First-principles data

HISS predicts that a (101) film of CaCl2 (about 14 Å thick, with I for the outermost Cl) has a computed band gap of 5.3 eV.